Simulation summary

B2 CaCd by r²SCAN -> formation energy -0.37 eV/atom
Sr2MgGe2O7 (P-421m) by r²SCAN -> formation energy -2.61 eV/atom
Eu₃Au (Pnma) by r²SCAN -> formation energy -0.49 eV/atom
Ho₄RhGa₁₂ (Im-3m) by r²SCAN -> formation energy -0.67 eV/atom
TlBO₃ (R-3c) by r²SCAN -> formation energy -1.70 eV/atom
La₃MgAl₂ (P-3m1) by r²SCAN -> formation energy -0.31 eV/atom
Ca₁₆GaAl₂₃O₅₂ (I-4) by r²SCAN -> formation energy -3.25 eV/atom
Al₂TeSe₂ (I4₁md) by r²SCAN+rVV10 -> formation energy -0.85 eV/atom
CuMg₂AlSe₄ (Pmn2₁) by r²SCAN+rVV10 -> formation energy -1.08 eV/atom
Cu₂InAlSe₃S (P1) by r²SCAN+rVV10 -> formation energy -0.67 eV/atom
Rb2MgO2 (Ibam) by r²SCAN -> formation energy -1.83 eV/atom
TlLaTe₂ (R-3m) by r²SCAN+rVV10 -> formation energy -1.32 eV/atom
MnFe₆Si (Cmmm) by r²SCAN -> formation energy -0.05 eV/atom
Ca5Mg (P-62m) by r²SCAN -> formation energy 0.01 eV/atom
MgAl₂SiN₄ (Pc) by r²SCAN -> formation energy -1.47 eV/atom
Cs₃NaAu₃ (C2/m) by r²SCAN -> formation energy -0.32 eV/atom